A neutral Se vacancy in a sheet of SiSbSe3 (30-atom cell) was studied in PBEsol, where its EA equals 4.50 eV.

Within r2SCAN+rVV10, a (001)-oriented surface of lapieite (CuNiSbS3) (12.1 Å film) is found to have an EA of 4.60 eV.

The (001) surface of orthorhombic CaZrO3 (Pnma) (11.1 Å film) was studied in vdW-DF2, where its EA equals 2.15 eV.

Within LDA, a (010)-oriented surface of monoclinic scandium lead bismuth oxide (ScPb2BiO6) (P21/c, monoclinic) (5.8 Å film) is found to have an EA of 3.92 eV.